crystal	symmetry	case	functional	remark	result
GaSc6N7	No. 12	-	SevenNet-0 (machine-learned potential)	-	K_0 200 GPa
ordered Si0.5Ge0.5	No. 40	ε = +1.6% along [100], all other strain components zero	Tersoff (force field)	-	energy relative to the unstrained structure 2.814 meV atom⁻¹; stress along the uniaxial loading direction (positive for tension) 2.636 GPa
ordered Hf0.2Zr0.8O2	No. 139	-	SevenNet-l3i5+D3(BJ) (machine-learned potential)	-	lowest optical-branch frequency at the BZ center (negative for an imaginary mode) 68.20 1/cm
TiV2NbSi8	Pmm2	-	MACE-MPA-0 (machine-learned potential)	-	G_Hill 94.38 GPa; Hill-averaged Young's modulus 232.7 GPa; polycrystalline Poisson's ratio ν (Hill average) 0.233; longitudinal sound velocity v_l (polycrystalline) 7.578 km s⁻¹; speed of sound (shear waves, polycrystal) 4.473 km s⁻¹; elastic-constant Debye temperature T_D 616.5 K
epsilon-Cu3Sn	Pmmn	+2.4% biaxial strain in the (001) plane, other dimensions held	LDA	-	near-Fermi-level density of states (DOS, window half-width ≈ 0.2 eV) 0.257 states/eV per atom; energy relative to the unstrained structure 15.14 meV atom⁻¹; average in-plane normal stress (+ tensile, − compressive) 7.034 GPa
L12 Au3Ni	-	-	PBEsol	doubtful	near-Fermi-level density of states (DOS, window half-width ≈ 0.2 eV) 0.614 states/eV per atom; ⟨v_F⟩ 5.203 10⁵ m/s
ordered Mg0.2Hg0.8S	No. 82	ε_[110] = -3%, uniaxial	PET-MAD-S 1.6+D3(BJ) (machine-learned potential)	-	energy relative to the unstrained structure 1.978 meV atom⁻¹; stress along the uniaxial loading direction (positive for tension) -0.773 GPa
Zr2LaKO6	No. 121	(100) biaxial strain, ε = +3%	PBE	-	orientationally averaged effective hole mass (harmonic average) 1.323 mₑ